Computed values

TPSSh gives WSc6O12 (space group R-3, no. 148) (+5.4% shear, axes [1-100] and [0001]) a computed bandgap of 4.19 eV.
HISS+SOC gives La3SbBiAs (space group C2/c, no. 15) a computed bandgap of 0.00 eV.